Simulation summary

compound & symmetry & functional & result \\
\hline
Hf4C3As & P63/mmc & r2SCAN meta-GGA & enthalpy of formation -1.11 eV/atom \\
monoclinic GeO$_{4}$Pd & C2/m & r²SCAN+rVV10 & mean atomic volume 11.0 Å³/atom \\